Computed values

Y2In2BN5 in R-3m by HSE06 (remark: without LO-TO splitting) -> maximum zone-center phonon frequency (no LO-TO splitting) 723 1/cm
In3B2NAs4 in R3m by MACE-MPA-0 (machine-learned potential) (remark: without LO-TO splitting) -> maximum zone-center phonon frequency (no LO-TO splitting) 443 1/cm
CaSiAs2 in I-42d by PET-OMat-S (machine-learned potential) (remark: without LO-TO splitting) -> maximum zone-center phonon frequency (no LO-TO splitting) 396 1/cm
Al2SiSe in I-42d by r²SCAN (remark: without LO-TO splitting) -> maximum zone-center phonon frequency (no LO-TO splitting) 476 1/cm
MgPd2In3 in P6/mmm by PET-OMat-S (machine-learned potential) (remark: without LO-TO splitting) -> maximum zone-center phonon frequency (no LO-TO splitting) 233 1/cm
CaLaAuCu in F-43m by LDA (remark: without LO-TO splitting) -> maximum zone-center phonon frequency (no LO-TO splitting) 179 1/cm
Hf4Mo in I4/m by PBEsol (remark: without LO-TO splitting) -> maximum zone-center phonon frequency (no LO-TO splitting) 191 1/cm
Na2SrAsF in P4/mmm by PET-MAD-S 1.6 (machine-learned potential) (remark: without LO-TO splitting) -> maximum zone-center phonon frequency (no LO-TO splitting) 298 1/cm
TaVAu6 in Cmmm by HSE06 (remark: without LO-TO splitting) -> maximum zone-center phonon frequency (no LO-TO splitting) 184 1/cm
BiSb in R3m by r²SCAN (remark: without LO-TO splitting) -> maximum zone-center phonon frequency (no LO-TO splitting) 135 1/cm
LiIrSe2 in P-3m1 by GAM (remark: without LO-TO splitting) -> maximum zone-center phonon frequency (no LO-TO splitting) 192 1/cm
delafossite YCuO2 in R-3m, -2% uniaxial strain along [11-20] by r2SCAN+D3(BJ) (remark: without LO-TO splitting) -> maximum zone-center phonon frequency (no LO-TO splitting) 689 1/cm
BaSr3Co2Pd2N2 in Fmmm, +1% equibiaxial strain in (010), other strain components zero by r²SCAN (remark: without LO-TO splitting) -> maximum zone-center phonon frequency (no LO-TO splitting) 787 1/cm
TaNbAsP in Pc, +1.5% biaxial strain parallel to (010) by PBEsol (remark: without LO-TO splitting) -> maximum zone-center phonon frequency (no LO-TO splitting) 366 1/cm
SrCaBr2 in R-3m, +3% uniaxial strain along [1-100] by r²SCAN (remark: without LO-TO splitting) -> maximum zone-center phonon frequency (no LO-TO splitting) 148 1/cm
WAuNi2 in I-4m2 by HSE06 (remark: without LO-TO splitting) -> maximum zone-center phonon frequency (no LO-TO splitting) 252 1/cm